DFT results

Compound & Space group & Theory & Cell volume per atom [Å3/atom] \\
\hline
Ru4IrRh3Co6 & Pm & r2SCAN & 12.8 \\
Ag12Sn2BiP & I4/mmm & PBEsol & 18.0 \\